Computed values

1. FeB-type ZrGe(211) surface: r2SCAN+rVV10 surface energy 1.72 J/m2
2. monoclinic Cs$_{7}$Fe$_{4}$F$_{15}$ in #14: r2SCAN+U bulk modulus 33 GPa